| formula | space group | system | functional | remark | result |
|---|---|---|---|---|---|
| a shorted capacitor of polar (Pca21) HfO2 (001) between O-ended RuO2(100) electrodes | - | 8 cation planes thick, rutile RuO2 strained to fit the film, abrupt single-domain model, polarization counted from cubic fluorite | spin-polarized r²SCAN+rVV10 on geometries relaxed without spin | the same calculation in r2SCAN+rVV10 missed its lab check; an electrode reconstructed; sensitive to spin; includes any change in the interface's bonding | ΔΦ_B for electrons (P away from electrode − P toward electrode) 1.82 eV |
| monoclinic HfO2 | P21/c | Ni on Hf's site, charge -2, spin 1, about C1 symmetry, nucleus: Hf with 7 O at 1.97 to 2.28 Å, 3.78 Å from the atom with the most spin | DD-PBE0 on HSE06 geometries | - | spin density integrated over the atom's Voronoi cell 0.004 electrons |
| amorphous In-Zn mixed oxide with a molar In-to-Zn ratio of 2:1 | - | Zn atom (bonded to 4 O; 3.04 Å from the defect) at interstitial H (charge -1; as H on metal; nearest metals Zn at 1.7 Å, In at 1.8 Å, Zn at 3.0 Å, In at 3.2 Å and In at 3.3 Å) | r2SCAN | such values missed their lab check; a learned potential made the glass; usually not the lowest form at this charge; the sign means little, as η is near 1 | C_Q(⁶⁷Zn) 25.1 MHz; electric-field-gradient (EFG) asymmetry η 0.90 |
| Al/Ru-terminated RuAl(110) with one Ru atom in the outermost plane replaced by O | - | O shifts off the site during geometry optimization | RPBE on rescaled rev-vdW-DF2 geometries | the same calculation in rev-vdW-DF2 missed its lab check on pure metals; metastable, as the impurity lies lower away from the site | substitution energy of O for Ru (O referenced to gas-phase H₂O minus H₂, Ru to solid Ru) 0.33 eV; segregation energy relative to the equivalent site 4.2 Å below the surface (negative if this site is favored) -2.52 eV |
| In3AlAs4 | P-43m | Ni on In's site, an ordered alloy | r²SCAN+rVV10 | - | unpaired electron count at charge 0 3; unpaired electron count at charge -1 2; m_loc(Ni), q = 0, PAW-sphere projection 1.29 μ_B; m_loc(Ni), q = -1, PAW-sphere projection 1.21 μ_B |
| surface reaction H₂O_ad → OH_ad + H_ad on Si-terminated CoSi₂(111) in the presence of 10.8 coadsorbed O per nm² | - | 1.12 nm² of surface per periodic cell | rev-vdW-DF2 | this method missed its lab check on clean surfaces' barriers; the surface itself rearranges; the layer rearranges into a lower form than its reference; the layer has a lower arrangement that the search missed; the barrier may be too high, as the path starts above the reactants' lowest state; counts from the reactant's rearranged layer; the top may be too high, as its layer is in a higher form than the reactant's; may include a further rebuilding of the surface | activation energy (E_a) relative to the adsorbed reactant state 1.64 eV |
| interstitial oxygen in amorphous indium gallium zinc oxide (In:Ga:Zn = 1:4:1) | - | at a site where it rests at charge 0 as a peroxide ion, with O bonded to Ga at 1.84 Å, Zn at 2.04 Å, and O bonded to In at 2.22 Å, Ga at 2.28 Å | HSE06 (relaxed in HSE06) | a learned potential made the glass; not checked against measurements, and a related check on crystals missed; one site in one model; includes a lasting rearrangement of the glass; a lower form of another sort isn't counted | (0/-) CTL below the CBM 1.08 eV; (-/2-) CTL below the CBM 2.10 eV; (0/-) CTL above the VBM 1.73 eV; (-/2-) CTL above the VBM 0.71 eV |
| polar orthorhombic (Pca21) HfO2 with Er on 18.8% of the cation sites and compensating vacancies on 4.69% of the O sites | - | stress-free, one quasi-random Hf26Er6O61 cell | HSE06 | the polar phase is strongly distorted; linear only in small fields | ⟨ε^S⟩, static relative permittivity 24.1; κ along the long axis a (static, fixed strain) 20.3; κ along b (static, fixed strain) 23.3; static dielectric constant along the polar c axis at fixed strain 28.8 |
| amorphous SiO₂ with 4.1×10¹⁴ OH/cm² | - | bis(2,4-dimethylpentadienyl)ruthenium adsorbed on a full inhibitor layer of (dimethylamino)trimethylsilane (bound by SiMe3(NMe2) + H* → SiC3H9* + C2H7N; 2.8 per nm²), cell footprint 1.45 nm² | r²SCAN+rVV10 | not checked against measurements; one patch of a glass that a learned potential made; the slab has a lower form | adsorption energy for molecular (undissociated) adsorption, negative if favorable -0.60 eV |
| the gas-phase dissociative electron attachment e⁻ + CH2(SiCl3)2 → SiCl3CH2SiCl2 + Cl⁻ | - | parent molecule: bis(trichlorosilyl)methane | r²SCAN-D4//ωB97X-D3(BJ) | not checked against measurements | E_th (thermochemical, 0 K) 1.07 eV |
| otherwise clean Si(001)-2×1 | - | reaction BCl* → B* + Cl* (decomposition of an adsorbed fragment; the group's Cl moves to a surface Si atom that is two bonds from its site) bridging the two atoms of one dimer (Si and Si), 2.36 nm² cell | transition-state theory on RPBE//r²SCAN+rVV10 | r2SCAN+rVV10 missed its lab check on barriers | lg(k/s⁻¹) at 400 °C 3.2; lg(k/s⁻¹) at 600 °C 5.3; lg(k/s⁻¹) at 800 °C 6.6; lg(k/s⁻¹) at 1000 °C 7.5 |
| magnesium- and silicon-codoped wurtzite AlN, with 8.33% and 8.33% of cation sites occupied, respectively | - | (0001) film, -1% epitaxial strain, one Al₄₀Mg₄Si₄N₄₈ SQS supercell | r2SCAN | the same calculation in r2SCAN+rVV10 missed its lab check | kt² 4.8 % |
| amorphous In-Ga-Zn oxide (In:Ga:Zn = 4:2:3) | - | In atom (bonded to 6 O at 2.08 to 2.42 Å), defect-free, quenched sample 6 | r²SCAN with semicore states | such values missed their lab check, which had only other elements; a learned potential made the glass | ¹¹⁵In quadrupolar coupling constant C_Q -160 MHz |
| the reaction CF2O* → CFO* + F* on Rh(111) | - | - | RPBE//rev-vdW-DF2 | not checked against measurements | energy change of the surface reaction, each species adsorbed on its own -0.55 eV |
| reaction Mo(N(CH3)2)2(NH)* → Mo(N(CH3)2)2* + NH* on Mo/N-terminated β-Mo2N(001) | - | - | rev-vdW-DF2 | this method puts whole depositions too far uphill | energy change of the surface reaction, each species adsorbed on its own -0.21 eV |
| a 6-atom Ti cluster on bare cubic TaN(100), distorted | - | unreacted with the surface | r²SCAN+rVV10 | this method missed its lab check; a larger cell may hold a lower, longer shape; rests on an intact structure that is metastable against reacting with the surface; the slab's magnetism may be an artefact; a soft, vacancy-free slab, unlike the real crystal | energy of the heaped or upright form less the flat-lying form 1.33 eV |
| Pca2₁ Hf₀.₅Zr₀.₅O₂ with Gd on 12.5% and Nb on 12.5% of the cation sites | - | mechanically free, single Hf₁₂Zr₁₂Gd₄Nb₄O₆₄ SQS, monodomain, long axis as 1, polarization as 3, sign of P taken from the fluorite reference | r²SCAN+rVV10 | not checked against measurements | piezoelectric coefficient e33 -2.05 C/m2; piezoelectric coefficient e31 -2.36 C/m2; piezoelectric coefficient e32 -2.08 C/m2; piezoelectric coefficient e15 -0.33 C/m2; piezoelectric coefficient e24 0.82 C/m2 |
| platinum dialuminide (PtAl₂) | #225 | CaF2 prototype, tensile axis ∥ [110], all other σ_ij = 0 | PBEsol | - | σ_true at 15% tensile strain 20.9 GPa; σ_true at 17.5% tensile strain 22.8 GPa |
| the reaction TiBr* + H* → Ti* + HBr* on Si-terminated TiSi(210) (axes b < c < a) | - | - | optB88-vdW//rev-vdW-DF2 | the same calculation in rev-vdW-DF2 missed its lab check; no saddle, and the path may rise further | energy barrier of the proposed pathway from the isolated adsorbed reactants 2.47 eV |
| pristine rutile SnO₂(110) after substitution of 2 Cl for each of 4.7 O/nm² | - | simulation cell with a 1.29 nm² cross-section parallel to the surface | rev-vdW-DF2//r²SCAN+rVV10 | sensitive to the slab's thickness | surface-modification-induced change in vacuum level relative to the electrostatic potential at the slab center -0.17 eV |
| gas-phase dissociative electron attachment e⁻ + YH(OEt)2 → Y(OEt)2⁻ + H | - | - | ωB97M-V//ωB97X-D3(BJ) | not checked against measurements | E_th (thermochemical, 0 K) 2.23 eV |
| gaseous P(OH)2 | - | - | PBE0-D3(BJ) | - | d_min(P-O), central atom to ligand 1.624 Å; longest P–O distance from central atom to ligand 1.652 Å; IAO atomic charge at the P centre 0.78 e; net Bader charge on the P center 1.50 e |
| gas-phase ion-pair formation e⁻ + c-C4HF7 → c-C4F7⁺ + H⁻ + e⁻ | - | parent molecule: heptafluorocyclobutane | r²SCAN-D4//ωB97X-D3(BJ) | not checked against measurements | E_th (thermochemical, 0 K) 13.43 eV |
| the gas-phase ligand exchange SiCl(CH3)3 + Si2H6 → SiHCl(CH3)2 + CH3SiH2SiH3 | - | - | ωB97M-V//ωB97X-D3(BJ) | not checked against measurements | enthalpy change of the reaction at 298 K 14.0 kJ mol⁻¹; molar Gibbs energy change on reaction at 100 °C and a pressure of 1 bar 4.6 kJ mol⁻¹; molar Gibbs energy change on reaction at 200 °C and a pressure of 1 bar 2.3 kJ mol⁻¹; molar Gibbs energy change on reaction at 300 °C and a pressure of 1 bar 0.1 kJ mol⁻¹; molar Gibbs energy change on reaction at 400 °C and a pressure of 1 bar -2.0 kJ mol⁻¹ |
| Heusler Rh₂CuSn | - | single-crystalline, specularity parameter p = 0, average over crystal orientations | RPBE + a Boltzmann size-effect model | not checked against measurements; its bulk resistivity comes from a calculation that missed its lab check | electrical resistivity as a 5 nm thin film at 295 K 18.5 μΩ cm; electrical resistivity as a 10 nm thin film at 295 K 12.6 μΩ cm; electrical resistivity as a 20 nm thin film at 295 K 9.16 μΩ cm; electrical resistivity as a 50 nm thin film at 295 K 6.90 μΩ cm |
| zinc blende AlN with Sc on 20.8% of the cation sites | - | stress-free, one quasi-random Al38Sc10N48 cell | LDA | - | lattice parameter a 4.438 Å |
| copper dialuminide (CuAl₂) | #140 | (100) face, outer planes as cut: Al2/Al2/Cu2/Al2 at depths of 0.0/1.1/2.1/3.0 Å, axes: 6.0 × 6.0 × 4.9 Å | RPBE//rev-vdW-DF2 | not checked against measurements | surface energy (at mid-range chemical potentials) 1.09 J/m^2 |
| 4H-SiC (space group P6₃mc) in which B replaces 2.08% of the Si atoms (1.0×10²¹ cm⁻³) | - | r2SCAN cell dimensions of the dopant-free crystal, periodic neutral dopants, h site 4-fold coordinated by C, local point group 3m, spin-orbit effects excluded | TASK on r²SCAN geometries | not checked against measurements; another form is close in energy, and other methods may prefer it | folding-corrected band slope dE/dk at the Fermi surface relative to the undoped band's 0.99; unfolded-band spectral weight at k_F 92 %; B character of the band at the Fermi surface 1.4 %; pre-doping band weight on the replaced atom at E_F 0.5 % |
| gas-phase ion-pair formation e⁻ + Au(PMe3) → Au⁻ + PMe3⁺ + e⁻ | - | - | CCSD(T)//ωB97X-D3(BJ) | not checked against measurements | E_th (thermochemical, 0 K) 6.96 eV |
| 2H-phase MoSe₂ (P63/mmc) with 6.25% substitution of As for Se (dopant density 2.0×10²¹ cm⁻³) | - | layered bulk crystal, periodic neutral dopants, pristine r2SCAN+rVV10 cell, no SOC | LAK on r²SCAN+rVV10 geometries | the same calculation in HSE06 missed its lab check | calculated shift in band-gap energy when the undoped host is given as many holes, balanced by a uniform negative background charge 0.002 eV |
| amorphous oxide with a metal composition of In:Ga:Zn = 1:3:2 | - | O atom (bonded to 1 In and 2 Zn; 3.87 Å from the defect) at interstitial H (charge -1; as a hydroxyl; nearest metals Zn at 2.6 Å, In at 2.6 Å, In at 2.7 Å, Ga at 3.0 Å and Ga at 3.1 Å) | r2SCAN | such values missed their lab check; a learned potential made the glass; metals trap two of the electrons, and in HSE06 such forms are almost never as stable as charge +1 | nuclear quadrupole coupling constant C_Q of ¹⁷O 4.04 MHz; electric-field-gradient (EFG) asymmetry η 0.46 |
| an isolated pair of neutral Ne and Na atoms | - | lowest electronic state found, head-on collision, by centre-of-mass energy | scalar-relativistic PBE0 | not checked against measurements | minimum approach distance at an energy of 1 eV 1.760 Å; minimum approach distance at an energy of 3 eV 1.510 Å; minimum approach distance at an energy of 10 eV 1.256 Å; minimum approach distance at an energy of 30 eV 1.031 Å; minimum approach distance at an energy of 100 eV 0.743 Å; minimum approach distance at an energy of 300 eV 0.4971 Å |